First-principles data

* Al3 As2 Sb1 in I-4m2, (001)-plane biaxial strain: -2%: PET-OMAD-S (machine-learned potential) energy relative to the unstrained cell 5.757 meV/atom, mean in-plane stress, positive in tension -1.868 GPa
* Cd1 Cl6 Ti1, sheet, +2.4% equibiaxial in-plane strain: PET-OMat-S (machine-learned potential) energy relative to the unstrained cell 3.839 meV/atom, mean in-plane stress, positive in tension 0.541 N/m
* ordered W0.125Mo0.875N in P-6m2, (0001)-plane biaxial strain: +0.8%: PET-OMat-S (machine-learned potential) energy relative to the unstrained cell 2.791 meV/atom, mean in-plane stress, positive in tension 5.457 GPa
* Si2 Ti1 V1 in Cmmm, uniaxial [001] strain of +3%: MS2 (remark: doubtful) energy relative to the unstrained cell 6.801 meV/atom
* rosiaite-type calcium metaantimonate, uniaxial [1-100] strain of +2.25%: PBEsol energy relative to the unstrained cell 3.676 meV/atom, uniaxial stress, positive in tension 4.038 GPa
* W3MoIr2Cu2 in Pm, +3% biaxial strain in the (010) plane: SevenNet-l3i5 (machine-learned potential) energy relative to the unstrained cell 30.33 meV/atom, mean in-plane stress, positive in tension 10.10 GPa
* Ga4 S1 Se2 Te1 in Cm, (001)-plane biaxial strain: +2.4%: LDA energy relative to the unstrained cell 6.829 meV/atom, mean in-plane stress, positive in tension 2.109 GPa
* Fe3 Mo3 Sn2 in Amm2, ε = +2.4% along [001], all other strain components zero: MACE-MPA-0 (machine-learned potential) energy relative to the unstrained cell 3.797 meV/atom, uniaxial stress, positive in tension 3.254 GPa
* ordered W0.75Mo0.25 in R-3m, (11-20)-plane biaxial strain: +1.2%: PET-MAD-S 1.6 (machine-learned potential) energy relative to the unstrained cell 5.775 meV/atom, mean in-plane stress, positive in tension 4.737 GPa
* I2 K4 O1 in I4/mmm, (100)-plane biaxial strain: +2%: PBE energy relative to the unstrained cell 2.336 meV/atom, mean in-plane stress, positive in tension 0.532 GPa
* Ba2 O6 Sn1 Zr1 in Fm-3m, uniaxial [111] strain of +1.5%: PBE energy relative to the unstrained cell 2.153 meV/atom, uniaxial stress, positive in tension 3.177 GPa
* ordered ZnS0.5Se0.5 in R3m, uniaxial [0001] strain of +1.6%: SevenNet-0 (machine-learned potential) energy relative to the unstrained cell 1.587 meV/atom, uniaxial stress, positive in tension 1.452 GPa
* Cd3ZnSe4 in Pm, +2.4% uniaxial strain along [100], other dimensions held: Stillinger-Weber (force field) energy relative to the unstrained cell 4.961 meV/atom, uniaxial stress, positive in tension 2.478 GPa
* In2GaAlO6 in P-6m2, -4.5% biaxial strain in the (0001) plane: MACE-MPA-0 (machine-learned potential) energy relative to the unstrained cell 50.50 meV/atom, mean in-plane stress, positive in tension -16.88 GPa
* silica in Ama2, (100)-plane biaxial strain: +2%: Vashishta (force field) energy relative to the unstrained cell 2.175 meV/atom, mean in-plane stress, positive in tension 1.161 GPa
* MnFe4Co3 in Cmm2, +1.5% biaxial strain in the (001) plane, other dimensions held: MACE-MPA-0 (machine-learned potential) energy relative to the unstrained cell 6.324 meV/atom, mean in-plane stress, positive in tension 5.693 GPa
* B2 O7 Pb1 Sc2 in R32, uniaxial [0001] strain of +1%: PBE energy relative to the unstrained cell 0.317 meV/atom, uniaxial stress, positive in tension 0.644 GPa
* Co1 Mo2 Ni1 P2 in P-62m, ε_biax = +1% in the (0001) plane, all other strains zero: MACE-MPA-0 (machine-learned potential) energy relative to the unstrained cell 4.667 meV/atom, mean in-plane stress, positive in tension 6.024 GPa
* Ge2BiSb3Te8 in Pm, +1% biaxial strain in the (001) plane: rev-vdW-DF2 energy relative to the unstrained cell 1.285 meV/atom, mean in-plane stress, positive in tension 0.663 GPa
* ordered Cd0.5Hg0.5Se in P-4m2, (001)-plane biaxial strain: +1%: Stillinger-Weber (force field) energy relative to the unstrained cell 1.334 meV/atom, mean in-plane stress, positive in tension 0.756 GPa
* ordered AlAs0.5Sb0.5 in R3m, uniaxial [11-20] strain of -1%: optB88-vdW energy relative to the unstrained cell 0.767 meV/atom, uniaxial stress, positive in tension -0.921 GPa
* ordered ZnS0.625Se0.375 in P3m1, uniaxial [1-100] strain of +1%: PET-OMat-S (machine-learned potential) energy relative to the unstrained cell 0.575 meV/atom, uniaxial stress, positive in tension 0.845 GPa
* Bi1 Sb1 Te3 in R3m, uniaxial [11-20] strain of -4.5%: PBE+D3(BJ) energy relative to the unstrained cell 11.57 meV/atom, uniaxial stress, positive in tension -2.487 GPa
* WZ gallium arsenide, (10-10)-plane biaxial strain: +2%: PBEsol+D3 energy relative to the unstrained cell 8.527 meV/atom, mean in-plane stress, positive in tension 2.906 GPa